Crystal; Case; Theory; Remark; Result
extra Rh atom in methyl-doped organosilicate glass (SiCOH) at one CH3 to three Si; +1 charge state, Fermi level at the middle of the gap, averaged over supercells using the most stable site in each; r²SCAN; "not checked against measurements; the glass is a bond-switching model"; "formation energy in the Rh-rich limit (bulk Rh reference) 3.80 eV; formation energy with μ_Rh set to the energy of an isolated Rh atom -1.61 eV"
hydroxylated m-HfO2(-111) slab with 2.3 singly coordinated and 2.3 bridge-bonded OH groups per nm² of surface; O atom (bonded to C, and to 2 Hf of the surface) of intact adsorbed Cr(CO)6, areal coverage of 0.76 per square nanometer; r²SCAN on r²SCAN+rVV10 geometries; a bond of the surface opens; ground-state q_Bader(O) -1.30 e